Computed values

According to PBE, Va_Ni[0] in nickel (Ni) (27-atom supercell) has a density of electronic states g(E) within roughly 0.4 eV on either side of the Fermi level of 1.550 states/eV per atom, a spin polarisation in the vicinity of the Fermi level of -68.74 %, a M_tot per cell of 16.96 μ_B and a maximum atom-resolved spin moment of 0.692 μ_B.
According to SCAN, TiNbCN [No. 119] has a density of electronic states g(E) within roughly 0.4 eV on either side of the Fermi level of 0.333 states/eV per atom.
At the BLYP level, VCoSi [No. 62] shows a density of electronic states g(E) within roughly 0.4 eV on either side of the Fermi level of 0.755 states/eV per atom.
According to r²SCAN, a neutral Bi vacancy (4-fold site) in Bi13O20 [I23] (33-atom cell) (remark: doubtful: the average over energy may be far from the value at the Fermi level itself, and can even change the other way) has a density of electronic states g(E) within roughly 0.4 eV on either side of the Fermi level of 0.433 states/eV per atom.